Simulation summary

According to r²SCAN, Bi₃Ga₃Sc₁₀ (#189) has a magnetisation of 0.026 T and a spin polarisation at Fermi level of -1 %.

At the r²SCAN level, Ag₃Cl₆F₂Pd (#12) shows a magnetisation of 0.043 T and a spin polarisation at Fermi level of -35 %.

At the r²SCAN level, Cs₂F₈Sb (#12) shows a magnetisation of 0.045 T.

According to r²SCAN+rVV10, C₁₃H₁₄CoN₂O₈S₂ (#2) has a magnetisation of 0.086 T.

At the r²SCAN+U level, SrZnMnF6 (P312) shows a magnetisation of 0.44 T.

At the r²SCAN level, Cr₃Mn₃Ni₁₆Si₇ (#160) shows a magnetisation of 0.32 T and a spin polarisation at Fermi level of -3 %.

According to r²SCAN, Ca₂Ce₃N₆Np (#12) has a magnetisation of 0.30 T and a spin polarisation at Fermi level of 87 %.

At the r²SCAN level, Na3NpV2Se6 (C2/m) shows a magnetisation of 0.34 T and a spin polarisation at Fermi level of 100 %.

According to r²SCAN+rVV10, Bi₂IrY₆ (#189) has a magnetisation of 0.15 T and a spin polarisation at Fermi level of 22 %.

At the r²SCAN level, LaZr2Fe9 (R-3m) shows a magnetisation of 1.18 T and a spin polarisation at Fermi level of -43 %.

At the r²SCAN+U level, Yb2CoRuO6 (P-1) shows a magnetisation of 0.10 T and a spin polarisation at Fermi level of -100 %.

At the r²SCAN+rVV10 level, Cs6Au2I2Br (C2/m) shows a magnetisation of 0.019 T and a spin polarisation at Fermi level of 16 %.

At the r²SCAN level, MoNi₁₂Sn₃ (#123) shows a magnetisation of 0.040 T and a spin polarisation at Fermi level of 29 %.

According to r²SCAN, EuMgPb (#62) has a magnetisation of 0.94 T and a spin polarisation at Fermi level of 86 %.

At the r²SCAN level, CrHf₂Ni₉ (#123) shows a magnetisation of 0.20 T and a spin polarisation at Fermi level of 91 %.

According to r²SCAN, FeRh₂Zr₃ (#123) has a magnetisation of 0.12 T and a spin polarisation at Fermi level of 18 %.